First-principles data

formula  system  theory  remark  result
the reaction CO2* → CO* + O* on Si-terminated Mo3Si(110) precovered with 3.0 CO per nm²  1.35 nm² cell  r2SCAN+rVV10//rev-vdW-DF2  not checked against measurements  energy of reaction with all species adsorbed separately -1.05 eV
reaction Ti(CH3CH(CH3)O)2* → Ti(CH3CH(CH3)O)(CH3C(CH3)O)* + H* on Si/Ti-terminated Ti5Si3(0001)  -  r2SCAN+rVV10//rev-vdW-DF2  this method puts whole depositions too far uphill; run without spin, with rev-vdW-DF2's change with spin added; the program warned about an electronic state  energy of reaction with all species adsorbed separately -1.26 eV
reaction AlH(dmap)* → Al(dmap)* + H* on Al/Cu-terminated θ-CuAl2(101)  dmap: 1-dimethylamino-2-propoxide  r2SCAN+rVV10//rev-vdW-DF2  this method puts whole depositions too far uphill  energy of reaction with all species adsorbed separately -0.22 eV
H-covered Si$_{0.5}$Ge$_{0.5}$(100) surface (2×1, 1 H on each dimer atom)  etch step F2(g) → F (on a further Si) + F (on the site's own Ge), with the surface's Si-Ge and Ge-Si parted, and Si-Ge formed (the first reaction of F2 near the Ge-Ge back bond of (*Ge)(*Si)(*SiH)GeH), at a site with one Ge that starts bonded to H at 1.54, Si at 2.40, Si at 2.46 and Ge at 2.44 Å, 1.22 nm² cell  rev-vdW-DF2//r2SCAN+rVV10  not checked against measurements; one random arrangement of the alloy  E(product) − E(separated reactants) -5.73 eV
AlF$_2$I(ads) → AlFI(ads) + F(ads) on Al-terminated D023-ZrAl$_3$(110)  -  RPBE//rev-vdW-DF2  this method puts whole depositions too far uphill  energy of reaction with all species adsorbed separately 0.22 eV
the reaction Si2Cl6* → 2 SiCl3* on Ni/Si-terminated NiSi(010) (axes b < a < c)  -  optB88-vdW//rev-vdW-DF2  not checked against measurements  energy of reaction with all species adsorbed separately -1.55 eV
glassy SiO_x at x = 1.75 (Si$_{40}$O$_{70}$ structural model)  reaction Si-Si + HBr → Si-Br + H-Si of one molecule with one Si-Si bond, at one 2.37 Å bond picked for a low transition state, with the attacked Si bonded to 3 O and 1 Si, and the leaving Si to 3 O and 1 Si at angles of 107°, 110° and 112° to the bond  r2SCAN on r2SCAN+rVV10 geometries  the same calculation in r2SCAN+rVV10 missed its lab check on reaction energies; the glass is a bond-switching model  Δ$_r$E relative to the infinitely separated molecule and glass, negative if exoergic -0.60 eV
the reaction CC(O)O* → CO2* + C* on Ir(100)  -  rev-vdW-DF2  not checked against measurements  energy of reaction with all species adsorbed separately -0.49 eV
β-Si$_3$N$_4$(0001) terminated with 6.0 NH$_2$/nm² and 6.0 NH/nm²  etch step (*N)2(*NH)Si(NH2) + HF(g) + NH3(g) → (*N)(*NH)SiF(NH2) + *NH + NH3(g) (HF breaking the Si-N back bond (to *N), with NH3 as the proton's relay), 1.50 nm² cell  RPBE//r2SCAN+rVV10  not checked against measurements  E$_{rxn}$, isolated reactants to isolated products 1.40 eV; E$_{rxn}$ at the best site found, isolated reactants to isolated products 0.04 eV; E(adsorbed products) − E(separated reactants) 1.34 eV
reaction Hf(CH3O)(MeCp)2(CH3)(NH2)* → Hf(CH3O)(MeCp)2(CH3)(NH)* + H* on Hf/N-terminated HfN(100)  -  optB88-vdW//rev-vdW-DF2  this method puts whole depositions too far uphill  energy of reaction with all species adsorbed separately -0.26 eV
clean AlN(11-20)  reaction Zn(C2H5)2(g) → ZnC2H5* + C2H5* (dissociative adsorption; ZnC2H5 goes to the N atom and C2H5 to the Al atom) at two bonded surface atoms (bare Al and bare N), 1.07 nm² cell  rev-vdW-DF2//r2SCAN+rVV10  not checked against measurements; the path is probably at a poor site  energy of reaction from isolated reactants to product -1.58 eV
elementary step Co(CO)$_2$* → Co(CO)* + CO* over the Al/Co termination of CoAl(110) after deposition of 13.2 Al atoms per nm²  0.91 nm² cell  optB88-vdW//rev-vdW-DF2  this method puts whole depositions too far uphill  energy of reaction with all species adsorbed separately -0.48 eV